crystal, system, theory, remark, transition-state energy relative to the adsorbed state [eV], transition-state energy relative to the separated reactants [eV], "E_a,rev (from adsorbed products) [eV]", "E_a,overall incl. desorption (largest energy increase from any state to a later one) [eV]"
"hydroxylated (101) surface of α-cristobalite SiO2, 4.9 OH nm⁻², all single silanols", "reaction O-Fe(iPr-amd)* + H2O + H2O → O-Fe(OH)* + HiPr-amd + H2O (co-reactant's ligand exchange; following O-H* + Fe(iPr-amd)2 → O-Fe(iPr-amd)* + HiPr-amd; the grafted Fe is bonded to one O and one OH of the surface; iPr-amd = N,N'-diisopropylacetamidinato), lateral cell area of 1.63 nm²", r²SCAN+rVV10, this method missed its lab check on barriers, 0.28, -1.15, 0.33, 2.14